Compound & Symmetry & Case & Functional & Remark & Result \\
\hline
BiLaNa2TeS3 & Pm & uniaxial strain ∥ [001]: +1% & r²SCAN & without LO-TO splitting & top zone-centre optical mode 246 cm-1 \\
PbAlO3 & P-31m & - & MACE-MPA-0 (machine-learned potential) & - & lowest ω_opt(Γ) (< 0 if imaginary) -86.61 cm-1 \\
K3ZnF6 & P-1 & +1.5% biaxial strain in the (001) plane & PET-MAD-S 1.6 (machine-learned potential) & without LO-TO splitting & top zone-centre optical mode 483 cm-1 \\
In5As4Sb & I-4 & - & GFN1-xTB (tight binding) & - & bulk modulus K 49 GPa \\
Pd3NbMg2 & P4/mmm & under biaxial strain of -1% in the (100) plane & HSE06 & - & average DOS within approximately ±0.2 eV of the Fermi level 0.342 states/eV per atom; strain energy Es 1.678 meV/atom; mean in-plane stress σ∥ (positive = tensile) -1.929 GPa \\
SnGeSi4 & P3m1 & under 4 GPa & HSE06 & - & computed energy band gap 0.6 eV \\
Sr3Ag2PdZn3Ga3 & Cm & - & vdW-DF2 & - & formation energy -0.4 eV per atom \\
WMoSc2Mg2O8 & C2/m & - & HISS & not the ground state; without LO-TO splitting & top zone-centre optical mode 666 cm-1 \\